* bare TiN(100), ordered monolayer of the carboxylic acid C19H38O2 (R-COOH → RCOO* + ½ H2, R = octadecyl): r²SCAN+rVV10 on rev-vdW-DF2 geometries (remark: this kind of calculation missed its lab check) coverage Γ of lowest E per molecule (tested at 3.2, 3.74 and 4.48) 4.48 molecules/nm²
* clean Rh(111), ordered monolayer of the phosphonic acid C10H6F17O3P (R-PO(OH)2 → RPO3* + H2, R = 1H,1H,2H,2H-perfluorodecyl): rev-vdW-DF2 (remark: this kind of calculation missed its lab check) coverage Γ of lowest E per molecule (tested at 2.3, 2.68 and 3.22) 3.22 molecules/nm²
* bare anatase TiO2(101) slab, ordered monolayer of the alcohol C8H18O (R-OH → RO* + H*, R = octyl, H* on a surface anion): BEEF-vdW on rev-vdW-DF2 geometries (remark: this kind of calculation missed its lab check; at one density or more, protons moved, so the layer isn't quite the equation's product) coverage Γ of lowest E per molecule (tested at 2.58, 3.45 and 5.17) 3.45 molecules/nm²
* clean Ir(111), ordered monolayer of the amine C8H19N (R-NH2 → RNH2*, R = octyl): rev-vdW-DF2 (remark: this kind of calculation missed its lab check) coverage Γ of lowest E per molecule (tested at 3.93, 4.49 and 5.24) 3.93 molecules/nm²
* bare RuO2(110), ordered monolayer of the phosphonic acid C4H11O3P (R-PO(OH)2 → RPO3H* + H*, R = butyl, H* on a surface anion): BEEF-vdW on rev-vdW-DF2 geometries (remark: this kind of calculation missed its lab check; r2SCAN+rVV10's magnetism here may be an artefact; at one density or more, not every molecule is bonded to the surface; at one density or more, a proton has passed between the heads, so the equation gives their average form; at one density or more, without spin, though the layer may be magnetic) coverage Γ of lowest E per molecule (tested at 2.55, 3.4 and 5.1) 2.55 molecules/nm²
* clean Pd(111), ordered monolayer of the thiol C10H5F17S (R-SH → RS* + ½ H2, R = 1H,1H,2H,2H-perfluorodecyl): optB88-vdW on rev-vdW-DF2 geometries (remark: this kind of calculation missed its lab check; r2SCAN+rVV10's magnetism here may be an artefact) coverage Γ of lowest E per molecule (tested at 2.54, 3.05 and 3.81) 2.54 molecules/nm²
* bare Pt(111), ordered monolayer of the thiol C2H6S (R-SH → RS* + ½ H2, R = ethyl): optB88-vdW on rev-vdW-DF2 geometries (remark: this kind of calculation missed its lab check) coverage Γ of lowest E per molecule (tested at 3.75, 4.28 and 5) 3.75 molecules/nm²
* clean Al(111), ordered monolayer of the alkyne C20H38 (R-C≡CH → RCC* + ½ H2, R = octadecyl): BEEF-vdW on rev-vdW-DF2 geometries (remark: this kind of calculation missed its lab check) coverage Γ of lowest E per molecule (tested at 3.63, 4.15 and 4.84) 3.63 molecules/nm²
* bare Ta(110), ordered monolayer of the carboxylic acid C12H22O2 (R-COOH → RCOO* + ½ H2, R = undec-10-enyl): rev-vdW-DF2 (remark: this kind of calculation missed its lab check; at one density or more, a carboxylate has bent over, and binds through its carbon too) coverage Γ of lowest E per molecule (tested at 3.72, 4.35 and 5.21) 3.72 molecules/nm²
* bare Cu2O(111), ordered monolayer of the carboxylic acid C7HF5O2 (R-COOH → RCOO* + H*, R = pentafluorophenyl, H* on a surface anion): BEEF-vdW on rev-vdW-DF2 geometries (remark: this kind of calculation missed its lab check; a non-stoichiometric surface may be more stable; at one density or more, includes a rearrangement of the surface; at one density or more, protons moved, so the layer isn't quite the equation's product) optimal packing density in terms of energy per molecule, comparing 2.15 and 3.23 3.23 molecules/nm²
* bare tetragonal SrTiO3(001), TiO2-ended, ordered monolayer of the phosphonic acid C6H7O3P (R-PO(OH)2 → RPO3H* + H*, R = phenyl, H* on a surface anion): rev-vdW-DF2 (remark: this kind of calculation missed its lab check; at one density or more, not every molecule is bonded to the surface; at one density or more, protons moved, so the layer isn't quite the equation's product) coverage Γ of lowest E per molecule (tested at 2.2, 3.3 and 4.95) 3.30 molecules/nm²
* clean rutile GeO2(110) slab, ordered monolayer of the alcohol C18H38O (R-OH → RO* + H*, R = octadecyl, H* on a surface anion): rev-vdW-DF2 (remark: this kind of calculation missed its lab check; sensitive to the slab's thickness; at one density or more, protons moved, so the layer isn't quite the equation's product) coverage Γ of lowest E per molecule (tested at 2.8, 3.74 and 4.2) 2.80 molecules/nm²
* clean Au(111), ordered monolayer of the alcohol C10H5F17O (R-OH → RO* + ½ H2, R = 1H,1H,2H,2H-perfluorodecyl): optB88-vdW on rev-vdW-DF2 geometries (remark: this kind of calculation missed its lab check; without the herringbone reconstruction) coverage Γ of lowest E per molecule (tested at 2.29, 2.75 and 3.43) 3.43 molecules/nm²
* Si(111), with one OH on each top Si atom, ordered monolayer of the silanetriol C10H7F17O3Si (O-H* + R-Si(OH)3 → O-Si(OH)2R* + H2O, R = 1H,1H,2H,2H-perfluorodecyl): BEEF-vdW on rev-vdW-DF2 geometries (remark: this kind of calculation missed its lab check; the silanes aren't cross-linked) coverage Γ of lowest E per molecule (tested at 2.23, 2.61 and 3.13) 2.23 molecules/nm²
* uncoated GaN(10-10) substrate, ordered monolayer of the phosphonic acid C11H25O4P (R-PO(OH)2 → RPO3H* + H*, R = 11-hydroxyundecyl, H* on a surface anion): r²SCAN+rVV10 on rev-vdW-DF2 geometries (remark: this kind of calculation missed its lab check; at one density or more, protons moved, so the layer isn't quite the equation's product) coverage Γ of lowest E per molecule (tested at 2.43, 3.04 and 4.06) 3.04 molecules/nm²
* clean rutile SnO2(110) slab, ordered monolayer of the phosphonic acid C11H25O3P (R-PO(OH)2 → RPO3H* + H*, R = undecyl, H* on a surface anion): r²SCAN+rVV10 on rev-vdW-DF2 geometries (remark: this kind of calculation missed its lab check; sensitive to the slab's thickness; at one density or more, not every molecule is bonded to the surface; at one density or more, a proton has passed between the heads, so the equation gives their average form; at one density or more, protons moved, so the layer isn't quite the equation's product) coverage Γ of lowest E per molecule (tested at 2.33, 3.11 and 4.66) 2.33 molecules/nm²
* uncoated RuAl(110) substrate, ordered monolayer of the thiol C4H10S (R-SH → RS* + ½ H2, R = butyl): r²SCAN+rVV10 on rev-vdW-DF2 geometries (remark: this kind of calculation missed its lab check; r2SCAN+rVV10's magnetism here may be an artefact) coverage Γ of lowest E per molecule (tested at 3.19, 3.99 and 5.32) 3.99 molecules/nm²
* clean Ti(0001), ordered monolayer of the carboxylic acid C13H26O2 (R-COOH → RCOO* + ½ H2, R = dodecyl): rev-vdW-DF2 (remark: this kind of calculation missed its lab check; r2SCAN+rVV10's magnetism here may be an artefact; at one density or more, a carboxylate has bent over, and binds through its carbon too; at one density or more, without spin, though the layer may be magnetic) coverage Γ of lowest E per molecule (tested at 3.85, 4.49 and 5.39) 3.85 molecules/nm²
* bare Cu(110), ordered monolayer of the amine C18H39N (R-NH2 → RNH2*, R = octadecyl): optB88-vdW on rev-vdW-DF2 geometries (remark: this kind of calculation missed its lab check) coverage Γ of lowest E per molecule (tested at 3.72, 4.46 and 5.58) 4.46 molecules/nm²
* H-terminated diamond(111), with one H on each top C atom, ordered monolayer of the alkene C20H40 (C-H* + R-CH=CH2 → C-CH2CH2R*, R = octadecyl): BEEF-vdW on rev-vdW-DF2 geometries (remark: this kind of calculation missed its lab check) coverage Γ of lowest E per molecule (tested at 3.65, 4.56 and 5.21) 3.65 molecules/nm²
* clean Ni(111), ordered monolayer of the alcohol C8H18O (R-OH → RO* + ½ H2, R = octyl): r²SCAN+rVV10 on rev-vdW-DF2 geometries (remark: this kind of calculation missed its lab check) coverage Γ of lowest E per molecule (tested at 3.85, 4.81 and 5.5) 3.85 molecules/nm²
* bare monoclinic WO3(001) substrate, ordered monolayer of the thiol C11H25NS (R-SH → RS* + H*, R = 11-aminoundecyl, H* on a surface anion): rev-vdW-DF2 (remark: this kind of calculation missed its lab check; at one density or more, protons moved, so the layer isn't quite the equation's product) optimal packing density in terms of energy per molecule, comparing 1.84 and 3.69 3.69 molecules/nm²
* uncoated AlN(10-10) substrate, ordered monolayer of the carboxylic acid C13H10O2 (R-COOH → RCOO* + H*, R = biphenyl-4-yl, H* on a surface anion): optB88-vdW on rev-vdW-DF2 geometries (remark: this kind of calculation missed its lab check) coverage Γ of lowest E per molecule (tested at 2.59, 3.24 and 4.32) 3.24 molecules/nm²
* bare (010) facet of the β polymorph of Ga2O3, ordered monolayer of the sulfonic acid C10H5F17O3S (R-SO3H → RSO3* + H*, R = 1H,1H,2H,2H-perfluorodecyl, H* on a surface anion): r²SCAN+rVV10 on rev-vdW-DF2 geometries (remark: this kind of calculation missed its lab check) optimal packing density in terms of energy per molecule, comparing 1.46 and 2.91 1.46 molecules/nm²